First-principles data

compound & space group & functional & result \\
\hline
Au2In2S3Se & C2 & GGA-PBEsol & conduction-band effective mass 0.40 m0 \\
HfNb2TaC4 & Pmm2 & r²SCAN & formation energy per atom -0.83 eV/atom \\